Simulation summary

reaction ScCl* → Sc* + Cl* on Al/Sc-terminated Al3Sc(111) precovered with 12.1 N per nm², 1.16 nm² surface supercell; rev-vdW-DF2 (remark: this method puts whole depositions too far uphill; the surface itself rearranges; the layer rearranges into a higher form than its reference, and a lower one may exist; the layer rearranges into a lower form than its reference; the layer has a lower arrangement that the search missed; may include a further rebuilding of the surface); ΔE of reaction with adsorbates at infinite separation: 0.49 eV
the reaction Ir(CH3CH(CH2)CH3)F5* → IrF5* + CH3CH(CH2)CH3* on Al/Ir-terminated IrAl(110); RPBE//rev-vdW-DF2 (remark: this method puts whole depositions too far uphill; a bond is so stretched that an adsorbate may be little more than its pieces); ΔE of reaction with adsorbates at infinite separation: -0.48 eV